formula, space group, theory, result
chromium oxide trifluoride, "P4₁, No. 76", BEEF-vdW, largest single-site spin moment (m_max) 1.050 Bohr magnetons
RbSb₂Se₄, "P-1, No. 2", DFT-r2SCAN, calculated widest band gap in the vicinity of the Fermi level 1.337 eV; calculated HOMO-LUMO gap 1.337 eV